Computed values

Mg2Cd2Se3Te (Pm, no. 6)
functional: SG4
cell volume per atom: 28.6 Å^3/atom

Co3CuAl2 (P4mm, no. 99), -1.5% (001) biaxial strain
functional: PBEsol
a: 2.749 Å
lattice constant c: 8.951 Å
ρ: 7.224 g/cm³
mean nearest-neighbour (NN) spacing: 2.419 Å
minimum distance from Cu to its nearest neighbors: 2.463 Å
maximum first-shell Cu–neighbour separation r_max: 3.089 Å

sodium lutetium sulfide (NaLuS2) (R-3m, no. 166), +3% (0001) biaxial strain
functional: r2SCAN
strain energy: 15.61 meV per atom
avg. in-plane stress (+ = tension): 3.713 GPa

Sr2Zn4AlInSi2 (C2, no. 5)
functional: PET-MAD-S 1.6 (machine-learned potential)
formation energy: -0.36 eV/atom